Calculated properties

[PET-OMat-S (machine-learned potential)] GaAl₆BN₈ in P-4m2, +1% biaxial strain in the (001) plane: volume = 10.2 Å^3/atom
[DFT-LDA] MgH₄O₂I₂ in C2/m: average electron effective mass = 0.32 m_0
[HSE] AgCuSn in Pmc21: computed E_g = 0.00 eV
[GGA-PBEsol] Cs₂MgI₂Br₂ in I4/mmm: ε_s = 7.7
[r2SCAN+D3(BJ)-ATM] Ti₃Nb₃Pt₂ in Pmm2: formation energy from the elements = -0.62 eV atom⁻¹
[PET-OMAD-S (machine-learned potential)] BaNiS₃ in P6₃/mmc: volume = 20.3 Å^3/atom
[revTPSS] Al6PAs2Sb3 in P3m1 (remark: doubtful: it includes the strain energy of another functional's geometry): formation energy from the elements = -0.23 eV atom⁻¹
[TASK] Sn₂Cd₂SSe₃ in R3m: computed lowest direct bandgap = 0.935 eV